Computed values

We ran DFT-r2SCAN on W3SiN6 (P21, #4) and found that its V/N is 10.8 A^3/atom.
When the nickel aluminum silicide Ni2AlSi (Fm-3m, #225) is calculated with DFT-r2SCAN, the V/N is 11.2 A^3/atom.
We ran r²SCAN+rVV10 on Sc2CHF (P-3m1, #164) and found that its V/N is 11.4 A^3/atom.
We ran r²SCAN+rVV10 on MgZrAs2Se6 (R-3m, #166) and found that its mass density is 5.23 g/cm³, its formation energy ΔEcp relative to the most competing phases is 40 meV atom⁻¹ and its atomisation energy per atom is 3.81 eV per atom.
We ran r²SCAN+U on the calcium yttrium nickel fluoride CaYNiF7 (Pnma, #62) (remark: the magnetic order is undecided) and found that its total magnetic moment per atom is 0.00 Bohr magnetons per atom.
When Th3Ni3Bi4 intermetallic (R3m, #160) is calculated with DFT-r2SCAN, the total magnetic moment per atom is 0.00 Bohr magnetons per atom.
When Y2Mg3P4 (P2/m) is calculated with r²SCAN+rVV10, the V/N is 20.9 A^3/atom.
When the lithium calcium carbide Li2CaC4 (Pnma, #62) is calculated with DFT-r2SCAN, the formation energy from the elements is -0.04 eV per atom.